First-principles data

hexagonal InGaO3 in P63/mmc, Y substituting for In, 1 in 6; DFT-PBEsol; substitution energy -4.73 eV
InAl$_3$P$_2$Sb$_2$ (11$\bar{2}$0) in P3m1, No. 156, 6.3 Å film; hybrid DFT (HSE06); ionization potential 5.54 eV
trirutile MgBi$_2$O$_6$ (001), 4.9 Å film; DFT (r2SCAN); surface energy 1.75 J/m²
yttrium platinum silicide YPt$_2$Si in Pnma, No. 62, Al replacing Si, 1 in 8; MS0 (remark: doubtful: it includes the strain energy of another functional's geometry); substitution energy -0.34 eV
SrRhAs in P63/mmc, (11-20) surface, 4.2 Å film; DFT (r2SCAN); density of states within about 0.2 eV of the Fermi level 0.628 states/eV per atom
L12 MgPt$_3$ (111), 11.3 Å film; hybrid DFT (HSE06); work function 4.86 eV
Heusler MnCo$_2$Ge, Pt replacing Mn, 1 in 8; optB86b-vdW; net spin moment of the cell 38.71 μB; largest spin moment on one atom 3.047 μB
Ga$_4$NP$_2$Sb in P3m1, No. 156; SOGGA (remark: doubtful: it includes the strain energy of another functional's geometry); formation energy -0.08 eV per atom
La2Au4GaSi3 in C222; r2SCAN+SOC; density of states within about 0.4 eV of the Fermi level 0.341 states/eV per atom
Sn$_3$As$_2$S$_6$ in P$\bar{3}$, No. 147; SCAN+rVV10; computed smallest direct gap 1.067 eV
Ni-Pd-Au-Zn compound Ni$_2$Pd$_3$AuZn$_6$ in I4mm, No. 107; DFT-PBEsol; formation energy -0.41 eV per atom
Cs2ZnSnTe4 in I-42m; DFT (r2SCAN); computed band gap 1.19 eV
Hf-Rh-Ni-Zn compound HfRhNiZn in I$\bar{4}$m2, No. 119; MACE-MPA-0 (machine-learned potential) (remark: without LO-TO splitting); highest zone-center phonon frequency 184 cm⁻¹
AgSe$_3$I in Pmna, No. 53, Br replacing Se (3-fold site), 1 in 24; DFT (r2SCAN); computed widest gap near the Fermi level 0.428 eV; computed gap between filled and empty levels 0.428 eV
Bi$_2$Se$_3$O$_{10}$ in C2/c, No. 15, Br replacing Se (4-fold site), 1 in 6; r2SCAN+rVV10; computed widest gap near the Fermi level 3.709 eV; computed gap between filled and empty levels 0.000 eV
tantalum niobium phosphide TaNb$_3$P$_4$ in Cm, No. 8; DFT (r2SCAN); computed gap between filled and empty levels 0.000 eV